Computed values

With PW91, we obtain for B2 TiRu [Pm-3m] (-1.2% uniaxial strain along [110]) a density of states within about 0.2 eV of the Fermi level of 0.263 states/eV per atom, a mean Fermi velocity of 7.003 10⁵ m/s, an energy relative to the unstrained cell of 1.864 meV/atom and a uniaxial stress, positive in tension of -2.952 GPa.